Computed values

## clean Si(001)-2×1, strained by −3.0% in its plane, reaction PH3(g) → PH2* + H* (dissociative adsorption) at the two atoms of one dimer (bare Si and bare Si), 2.22 nm² cell
r2SCAN+rVV10 results
ΔE_ZPE of the intrinsic activation barrier (adsorbed state → TS): -0.10 eV
zero-point energy correction to the transition-state energy relative to the separated reactants: 0.00 eV
zero-point vibrational energy (ZPVE) correction to the adsorption energy of the reactant before it reacts: 0.10 eV
ΔE_ZPE of the product state, referenced to the separated reactants: 0.06 eV

## α-cristobalite SiO2(101) with a single-silanol density of 4.9 × 10^14 cm⁻², etch step (*O)3SiF + CH2F2(g) → (*O)2SiF2 + *OCH2F (CH2F2 breaking the Si-O back bond), 1.63 nm² supercell
r2SCAN+rVV10 results
change in zero-point energy from the adsorbed state to the transition state: -0.06 eV
zero-point energy correction to the transition-state energy, relative to the separated reactants: -0.03 eV
ΔZPE_ads (before reaction): 0.03 eV
zero-point contribution to the reaction energy, referenced to the separated reactants and taken to the product: 0.06 eV

## clean Si(001)-(2×1) surface, reaction PH3(g) → PH2* + H* (dissociative adsorption) at the two atoms of one dimer (bare Ge and bare Ge), 2.36 nm² supercell
r2SCAN+rVV10 results
remark: the adsorbed state is at another site
ΔE_ZPE of the intrinsic activation barrier (adsorbed state → TS): -0.11 eV
zero-point vibrational energy (ZPVE) correction to the adsorption energy of the reactant before it reacts: 0.09 eV